* OH-terminated α-cristobalite SiO₂(101) with 4.9 single Si-OH groups per nm², band of the O-H stretch of hydrogen-bonded OH bonded to Si (one mode per cell) at the reacting site before the step O-HfCl3* + glycol → O-HfCl2(OCH2CH2OH)* + HCl (earlier: HfCl4 binds at O-H and loses Cl as HCl), lateral cell size 1.6 nm²: rev-vdW-DF2 (remark: not checked against measurements) per-cell infrared absorption intensity for light polarized normal to the surface 120 km/mol